First-principles data

Calculations on Rb3K2AuBi2 [No. 166] with r2SCAN+rVV10 yield a vibrational Helmholtz free energy at 50 K of 10 meV atom⁻¹, a vibrational Helmholtz free energy at 100 K of -1 meV atom⁻¹, a vibrational Helmholtz free energy at 200 K of -41 meV atom⁻¹, a vibrational Helmholtz free energy at 298 K of -92 meV atom⁻¹, a vibrational Helmholtz free energy at 600 K of -295 meV atom⁻¹ and a vibrational Helmholtz free energy at 1000 K of -623 meV atom⁻¹.